Computed values

MgIBr [P3m1] by r2SCAN+rVV10 -> mass density 4.21 g/cm³, E_compound − E_competing phases 25 meV per atom, cohesive energy 3.03 eV atom⁻¹